DFT results

According to transition-state theory on ωB97M-V//r²SCAN+rVV10, the reaction [C2H3O2]* + HfCpCl3 → Cl* + [C2H3O2]Hf(C5H5)Cl2 (HfCpCl3 = trichloro(cyclopentadienyl)hafnium) at a full inhibitor layer of acetic acid (bound by AcOH + OH* → C2H3O2* + H2O; 3.4 per nm²) on a-SiO₂ with an OH site density of 4.1 sites/nm² (supercell area 1.45 nm², p_gas = 10 Pa) (remark: not checked against measurements; one patch of a glass that a learned potential made; the slab has a lower form; with estimated vibrations) has a Arrhenius activation energy of desorption of the gaseous product (250 °C) of 1.11 eV and a log10 of the rate constant of desorption of the gaseous product in s⁻¹ (250 °C) of 9.2. According to transition-state theory on r²SCAN+rVV10, the reaction O-H* + SiCl4 → O-SiCl3* + HCl on a-Al₂O₃ with an OH site density of 7.2 sites/nm² (supercell area 1.11 nm², p_gas = 10 Pa) (remark: not checked against measurements; one patch of a glass that a learned potential made; other bonds change too; the slab has a lower form) has a Arrhenius activation energy of desorption of the gaseous product (250 °C) of 0.40 eV, a log10 of the prefactor of desorption of the gaseous product in s⁻¹ (250 °C) of 15.1 and a log10 of the rate constant of desorption of the gaseous product in s⁻¹ (250 °C) of 11.3. At the transition-state theory on HSE06-D3(BJ)//r²SCAN+rVV10 level, the reaction N-H* + Si2Cl6 → N-Si(SiCl3)Cl2* + HCl on a-Si₃N₄ with 4.3 NH₂/nm² and 4.3 NH/nm² (supercell area 1.16 nm², p_gas = 10 Pa) (remark: not checked against measurements; its edge-sharing tetrahedra may be unusually reactive; one patch of a glass that a learned potential made; the adsorbed by-product has given its proton to another atom; the slab has a lower form) shows a Arrhenius activation energy of desorption of the gaseous product (250 °C) of 0.76 eV and a log10 of the rate constant of desorption of the gaseous product in s⁻¹ (250 °C) of 9.2. According to transition-state theory on HSE06-D3(BJ)//r²SCAN+rVV10, the reaction OH* + aniline → NHPh* + H2O on HfO₂(1̄11) (monoclinic, hydroxylated, terminal OH 2.3/nm², bridging OH 2.3/nm²) (supercell area 1.31 nm², p_gas = 10 Pa) (remark: not checked against measurements; with estimated vibrations) has a Arrhenius activation energy of desorption of the gaseous product (250 °C) of 0.97 eV and a log10 of the rate constant of desorption of the gaseous product in s⁻¹ (250 °C) of 7.2. At the transition-state theory on HSE06-D3(BJ)//r²SCAN+rVV10 level, the reaction O-H* + Mo(NtBu)2(NMe2)2 → O-Mo(NtBu)2(NMe2)* + HNMe2 (Mo(NtBu)2(NMe2)2 = bis(tert-butylimido)bis(dimethylamido)molybdenum) on Mo native oxide, modeled as a-MoO₃ with 4.1 OH/nm² (supercell area 1.46 nm², p_gas = 10 Pa) (remark: not checked against measurements; an upper limit; one patch of a glass that a learned potential made) shows a Arrhenius activation energy of desorption of the gaseous product (250 °C) of 0.63 eV and a log10 of the rate constant of desorption of the gaseous product in s⁻¹ (250 °C) of 11.3. At the transition-state theory on r²SCAN+rVV10 level, the reaction OH* + BuSH → SBu* + H2O (BuSH = butanethiol) on hydroxylated rutile SnO2(110), with 4.7 terminal OH and 4.7 bridging OH per nm² (supercell area 1.29 nm², p_gas = 10 Pa) (remark: not checked against measurements; sensitive to the slab's thickness) shows a Arrhenius activation energy of desorption of the gaseous product (250 °C) of 0.48 eV, a log10 of the prefactor of desorption of the gaseous product in s⁻¹ (250 °C) of 15.6 and a log10 of the rate constant of desorption of the gaseous product in s⁻¹ (250 °C) of 10.9. According to transition-state theory on HSE06-D3(BJ)//r²SCAN+rVV10, the reaction C4H10O3P* + H2 → BuPO3H2 + H* at a full inhibitor layer of butylphosphonic acid (bound by BuPO3H2 + OH* → PC4H10O3* + H2O; 5.6 per nm²) on Cu₂O(100) with 5.6 bridging OH per 100 Å² (model for the native oxide on copper) (supercell area 1.43 nm², p_gas = 10 Pa) (remark: r2SCAN+rVV10 missed its lab check on layers' densities and losses) has a Arrhenius activation energy of desorption of the gaseous product (250 °C) of 0.93 eV and a log10 of the rate constant of desorption of the gaseous product in s⁻¹ (250 °C) of 12.1. At the transition-state theory on rev-vdW-DF2//r²SCAN+rVV10 level, the reaction O-H* + Mo(NtBu)2(NMe2)2 → O-Mo(NtBu)2(NMe2)* + HNMe2 (Mo(NtBu)2(NMe2)2 = bis(tert-butylimido)bis(dimethylamido)molybdenum) on amorphous WO3 with 4.1 OH per nm² (a model of tungsten's native oxide) (1.46 nm² cell, gas at 10 Pa) (remark: not checked against measurements; a structure isn't fully relaxed; an upper limit; one patch of a glass that a learned potential made; other bonds change too; the product isn't quite the equation's) shows a Arrhenius activation energy of desorption of the gaseous product (250 °C) of 1.19 eV and a log10 of the rate constant of desorption of the gaseous product in s⁻¹ (250 °C) of 8.4. At the transition-state theory on optB88-vdW//r²SCAN+rVV10 level, the reaction [C6H5N]H* + SiH3(NiPr2) → [C6H5N]SiH3* + HNiPr2 (SiH3(NiPr2) = (diisopropylamino)silane) at a full inhibitor layer of aniline (bound by aniline → C6H6N* + ½ H2; 5.4 per nm²), less one molecule per cell, on clean Cu(111) (supercell area 1.48 nm², p_gas = 10 Pa) (remark: not checked against measurements; other bonds change too; with estimated vibrations) shows a Arrhenius activation energy of desorption of the gaseous product (250 °C) of 0.56 eV and a log10 of the rate constant of desorption of the gaseous product in s⁻¹ (250 °C) of 11.0. According to transition-state theory on r²SCAN+rVV10, the reaction [C4H12NSi]* + Ru(tmm)(CO)3 → [C4H12NSi]Ru(tmm)(CO)2* + CO (Ru(tmm)(CO)3 = tricarbonyl(trimethylenemethane)ruthenium) at a full inhibitor layer of bis(dimethylamino)dimethylsilane (bound by SiMe2(NMe2)2 + H* → SiC4H12N* + C2H7N; 3.1 per nm²) on a-Ta₂O₅ with an OH site density of 4.7 sites/nm² (supercell area 1.27 nm², p_gas = 10 Pa) (remark: not checked against measurements; one patch of a glass that a learned potential made; the slab has a lower form; with estimated vibrations) has a Arrhenius activation energy of desorption of the gaseous product (250 °C) of 0.24 eV, a log10 of the prefactor of desorption of the gaseous product in s⁻¹ (250 °C) of 14.1 and a log10 of the rate constant of desorption of the gaseous product in s⁻¹ (250 °C) of 11.8. According to transition-state theory on HSE06-D3(BJ)//r²SCAN+rVV10, the reaction O-H* + Hf(NMe2)4 → O-Hf(NMe2)3* + HNMe2 (Hf(NMe2)4 = tetrakis(dimethylamido)hafnium) on amorphous TiO2 with 4.1 OH per nm² (1.46 nm² cell, gas at 10 Pa) (remark: not checked against measurements; one patch of a glass that a learned potential made) has a Arrhenius activation energy of desorption of the gaseous product (250 °C) of 1.25 eV and a log10 of the rate constant of desorption of the gaseous product in s⁻¹ (250 °C) of 6.0. According to transition-state theory on r²SCAN+rVV10, the reaction Mo(CO)5* + H2 → Mo(CO)5(H2) (which leaves the surface) on TiN(111), with a full layer of O in the places of the next N, and H on one O in three, carrying the product of Mo(CO)6 → Mo(CO)5* + CO (0.93 nm² cell, gas at 10 Pa) (remark: not checked against measurements; a structure isn't fully relaxed; the precursor's own reaction is doubtful) has a Arrhenius activation energy of desorption of the gaseous product (250 °C) of 0.52 eV, a log10 of the prefactor of desorption of the gaseous product in s⁻¹ (250 °C) of 18.0 and a log10 of the rate constant of desorption of the gaseous product in s⁻¹ (250 °C) of 13.0. According to transition-state theory on r²SCAN+rVV10, the reaction [C4H9S]* + MoCl5 → Cl* + [C4H9S]MoCl4 at a full inhibitor layer of butanethiol (bound by BuSH + OH* → C4H9S* + H2O; 3.0 per nm²), less one molecule per cell, on hydroxylated monoclinic ZrO2(-111), with 4.5 bridging OH per nm² (1.33 nm² cell, gas at 10 Pa) (remark: not checked against measurements; in the adsorbed product the ligand only bridges to the surface; with estimated vibrations) has a Arrhenius activation energy of desorption of the gaseous product (400 °C) of 1.71 eV, a log10 of the prefactor of desorption of the gaseous product in s⁻¹ (400 °C) of 19.6 and a log10 of the rate constant of desorption of the gaseous product in s⁻¹ (400 °C) of 6.8. At the transition-state theory on r²SCAN+rVV10 level, the reaction [C2H5O]* + Ru(dmbd)(CO)3 → [C2H5O]Ru(dmbd)(CO)2* + CO (Ru(dmbd)(CO)3 = tricarbonyl(2,3-dimethylbutadiene)ruthenium) at a full inhibitor layer of ethanol (bound by EtOH → C2H5O* + ½ H2; 5.7 per nm²), less one molecule per cell, on clean Ru(0001) (supercell area 1.57 nm², p_gas = 10 Pa) (remark: not checked against measurements; with estimated vibrations) shows a Arrhenius activation energy of desorption of the gaseous product (250 °C) of 1.28 eV, a log10 of the prefactor of desorption of the gaseous product in s⁻¹ (250 °C) of 15.0 and a log10 of the rate constant of desorption of the gaseous product in s⁻¹ (250 °C) of 2.7.